Calculated properties

cubic aluminium arsenide (F-43m), relaxed [100] tensile loading at a fixed hydrostatic pressure of 4 GPa, with the pressurized crystal as the stress and strain reference | r2SCAN (remark: past the first instability in r2SCAN) | ε_trans along [010] at ε_axial = +27.5%: -5.9 % | ε_trans along [010] at ε_axial = +30%: -6.3 % | ε_trans along [010] at ε_axial = +32.5%: -7.1 % | ε_trans along [010] at ε_axial = +35%: -8.1 %
cubic iron monoaluminide (Pm-3m), tensile axis ∥ [111], all other σij = 0 | r2SCAN (remark: a lower, probably false magnetic state was set aside; run without spin, though a magnetic state lies lower at the highest stress; past the first instability in r2SCAN) | strain perpendicular to both the pulling direction and [1-10] at 17.5% axial extension: -3.3 % | strain perpendicular to both the pulling direction and [1-10] at 20% axial extension: -3.8 % | strain perpendicular to both the pulling direction and [1-10] at 22.5% axial extension: -4.3 % | strain perpendicular to both the pulling direction and [1-10] at 25% axial extension: -4.7 % | strain perpendicular to both the pulling direction and [1-10] at 27.5% axial extension: -5.1 % | strain perpendicular to both the pulling direction and [1-10] at 30% axial extension: -5.6 %